Compound	Symmetry	Method	Modulus of rigidity [GPa]	Young's modulus E [GPa]	Poisson's ratio	ρ_calc [g cm⁻³]	K [GPa]	Universal anisotropy index A^U	observed
CaVO3	P-1	r2SCAN+U	58.3	153	0.31	3.88	134	0.86	CaVO3 (perovskite type, Pnma): density 4.291 g/cm³ (X-ray cell volume)